DFT results

Calculations on a Zn atom occupying a Ga lattice site in InGa3O6 [P-1, #2] with r2SCAN, against HSE06's band edges yield a defect's deepest level, from the nearer band edge of 1.51 eV and a dopant acceptor level above the valence-band top of 1.51 eV.

Calculations on O vacancy in Li2ZrO3 [Cmcm] with r2SCAN, against HSE06's band edges yield a defect's deepest level, from the nearer band edge of 0.80 eV.

With r2SCAN+rVV10, against HSE06's band edges, we obtain for a Na atom occupying a Cd lattice site in Cd4ZnBe3S8 [Pc, #7] a defect's deepest level, from the nearer band edge of 0.47 eV and a dopant acceptor level above the valence-band top of 0.47 eV.

Calculations on Zr on Nb's site in Cu15TaNb4S20 [P-42m] with r2SCAN, against HSE06's band edges yield a defect's deepest level, from the nearer band edge of 0.16 eV, a defect's acceptor level, above the valence-band top of 0.16 eV, a defect's classical barrier to capture of 75.76 eV and a peak energy of the acceptor's emission of 2.44 eV.

With r2SCAN+rVV10, against HSE06's band edges, we obtain for H in an interstitial position in GaAl3Sb2As2 [C2, #5] a defect's deepest level, from the nearer band edge of 0.56 eV, a defect's donor level, below the conduction-band bottom of 1.21 eV, a defect's acceptor level, above the valence-band top of 0.56 eV and a formation energy of interstitial H⁺ at the valence-band top of 1.24 eV.

Calculations on a N atom occupying a C lattice site in Ba3SrC6 [P2_1, #4] with a hydrogen-like model (on r2SCAN+rVV10's band mass) (remark: a hydrogen-like estimate) yield a defect's deepest level, from the nearer band edge of 0.07 eV and a dopant donor level below the conduction-band bottom of 0.07 eV.

Calculations on a P atom occupying a S lattice site in Tl4HfS4 [P-1, #2] with r2SCAN+rVV10, against HSE06's band edges yield a defect's deepest level, from the nearer band edge of 0.82 eV, a defect's donor level, below the conduction-band bottom of 1.25 eV and a dopant acceptor level above the valence-band top of 0.82 eV.

With r2SCAN+rVV10, against HSE06's band edges, we obtain for a P atom occupying a S lattice site in hafnium trisulfide [P2_1/m, #11] a defect's deepest level, from the nearer band edge of 0.96 eV, a defect's donor level, below the conduction-band bottom of 0.96 eV, a defect's acceptor level, above the valence-band top of 1.25 eV, a defect's classical barrier to capture of 0.87 eV and a peak energy of the acceptor's emission of 0.98 eV.

With r2SCAN, against HSE06's band edges, we obtain for a K atom occupying a Ra lattice site in Ra2InPaO6 [P4/mmm, #123] a defect's deepest level, from the nearer band edge of 0.34 eV and a dopant acceptor level above the valence-band top of 0.34 eV.

With r2SCAN+rVV10, against HSE06's band edges, we obtain for a C atom occupying a N lattice site in Ga2AlN3 [Cmc2_1, #36] a defect's deepest level, from the nearer band edge of 1.34 eV, a defect's donor level, below the conduction-band bottom of 3.52 eV, a defect's acceptor level, above the valence-band top of 1.34 eV, a defect's classical barrier to capture of 1.99 eV and a peak energy of the acceptor's emission of 2.15 eV.

With r2SCAN, against HSE06's band edges, we obtain for an In atom occupying a Sn lattice site in BaSnO2 [P2_1/c, #14] a defect's deepest level, from the nearer band edge of 0.92 eV, a defect's acceptor level, above the valence-band top of 0.92 eV, a defect's classical barrier to capture of 0.17 eV and a peak energy of the acceptor's emission of 0.67 eV.

Calculations on Te on I's site in Rb2AsI5 [I4mm] with r2SCAN+rVV10, against HSE06's band edges yield a defect's deepest level, from the nearer band edge of 1.29 eV, a defect's donor level, below the conduction-band bottom of 1.32 eV, a defect's acceptor level, above the valence-band top of 1.39 eV and a defect's classical barrier to capture of 0.44 eV.

Calculations on H in an interstitial position in ottemannite tin sesquisulfide with r2SCAN+rVV10, against HSE06's band edges yield a defect's deepest level, from the nearer band edge of 0.25 eV, a defect's donor level, below the conduction-band bottom of 0.25 eV, a defect's acceptor level, above the valence-band top of 0.99 eV and a formation energy of interstitial H⁺ at the valence-band top of 0.45 eV.

With r2SCAN+rVV10, against HSE06's band edges, we obtain for an As atom occupying a Se lattice site in Cd3Se2S [Cc, #9] a defect's deepest level, from the nearer band edge of 0.82 eV, a defect's acceptor level, above the valence-band top of 0.82 eV, a defect's classical barrier to capture of 0.28 eV and a peak energy of the acceptor's emission of 0.58 eV.

With r2SCAN+rVV10, against HSE06's band edges, we obtain for interstitial H in Mg2Cd3Se5 [I-4m2] a defect's deepest level, from the nearer band edge of 0.60 eV, a defect's donor level, below the conduction-band bottom of 0.60 eV, a defect's acceptor level, above the valence-band top of 1.66 eV and a formation energy of interstitial H⁺ at the valence-band top of 0.46 eV.

With r2SCAN+rVV10, against HSE06's band edges, we obtain for H in an interstitial position in MgBe3Po2Te2 [P3m1, #156] a defect's deepest level, from the nearer band edge of 0.10 eV, a defect's donor level, below the conduction-band bottom of 1.50 eV, a defect's acceptor level, above the valence-band top of 0.10 eV and a formation energy of interstitial H⁺ at the valence-band top of 1.23 eV.

With r2SCAN, against HSE06's band edges, we obtain for Ni in an interstitial position in β-bismuth(III) oxide a defect's deepest level, from the nearer band edge of 0.96 eV.

Calculations on H in an interstitial position in ilmenite TiSnO3 with r2SCAN+rVV10, against HSE06's band edges yield a defect's deepest level, from the nearer band edge of 0.68 eV, a defect's donor level, below the conduction-band bottom of 0.68 eV, a defect's acceptor level, above the valence-band top of 1.21 eV and a formation energy of interstitial H⁺ at the valence-band top of 0.31 eV.

With r2SCAN, against HSE06's band edges, we obtain for a native Be interstitial in chalcopyrite beryllium silicon nitride [I-42d, #122] a defect's deepest level, from the nearer band edge of 0.20 eV.

With r2SCAN+rVV10, against HSE06's band edges, we obtain for a Sb atom occupying a Te lattice site in Mg2ZnTe3 [Cc, #9] a defect's deepest level, from the nearer band edge of 1.07 eV, a defect's acceptor level, above the valence-band top of 1.07 eV, a defect's classical barrier to capture of 1.68 eV and a peak energy of the acceptor's emission of 1.52 eV.

With a hydrogen-like model (on r2SCAN's band mass), we obtain for H in an interstitial position in Sr3LaAlNb4SiO14 [P2_1, #4] (remark: a hydrogen-like estimate) a defect's deepest level, from the nearer band edge of 0.08 eV and a defect's acceptor level, above the valence-band top of 0.08 eV.

Calculations on interstitial H in Tl3BiI6 [P21/c] with r2SCAN+rVV10, against HSE06's band edges yield a defect's deepest level, from the nearer band edge of 1.48 eV, a defect's donor level, below the conduction-band bottom of 1.48 eV and a defect's acceptor level, above the valence-band top of 1.49 eV.

With r2SCAN+rVV10, against HSE06's band edges, we obtain for H in an interstitial position in Sb2TeSe2 [R3m, #160] a defect's deepest level, from the nearer band edge of 0.31 eV, a defect's donor level, below the conduction-band bottom of 0.33 eV, a defect's acceptor level, above the valence-band top of 0.31 eV and a formation energy of interstitial H⁺ at the valence-band top of 1.04 eV.